With GGA-PBEsol, we obtain for InAlSb2 (space group R3m) (on the lattice of GaAlSb2) a wavenumber of the lowest-lying optical phonon at the Brillouin zone centre (negative if imaginary) of 23.07 cm^-1.

Calculations on BaAlSiH (space group P3m1) (under biaxial strain of -2.4% in the (0001) plane, other dimensions fixed) with GGA-PBE yield a wavenumber of the lowest-lying optical phonon at the Brillouin zone centre (negative if imaginary) of 142.4 cm^-1.

With GGA-PBE, we obtain for ordered Cs0.5Na0.5Cl (space group R-3m) (under biaxial strain of +3% in the (0001) plane, other dimensions fixed) a wavenumber of the lowest-lying optical phonon at the Brillouin zone centre (negative if imaginary) of 60.69 cm^-1 and a mean high-frequency relative permittivity of 2.439.

With PET-MAD-S 1.6+D3(BJ) (machine-learned potential), we obtain for trigonal Se (space group P3221) (shear strain of +6.75% between the [1-100] and [0001] directions) (remark: doubtful: it relaxed to a cell whose proportions differ from the given one's by over 8%) a wavenumber of the lowest-lying optical phonon at the Brillouin zone centre (negative if imaginary) of 93.37 cm^-1.

With BLYP, we obtain for t-HfO2 (under 8 GPa) a wavenumber of the lowest-lying optical phonon at the Brillouin zone centre (negative if imaginary) of 64.26 cm^-1.

With PET-OMat-S (machine-learned potential), we obtain for TiNbAl2 (space group Pmmm) a wavenumber of the lowest-lying optical phonon at the Brillouin zone centre (negative if imaginary) of 101.1 cm^-1.

Calculations on LiAsO2 (space group R-3m) with LDA yield a wavenumber of the lowest-lying optical phonon at the Brillouin zone centre (negative if imaginary) of -214.7 cm^-1.

With CHGNet 0.3.0+D3(BJ) (machine-learned potential), we obtain for 2H-WSe2 (uniaxial ε_[11-20] = +3%, ε⊥ = 0) a wavenumber of the lowest-lying optical phonon at the Brillouin zone centre (negative if imaginary) of 12.70 cm^-1.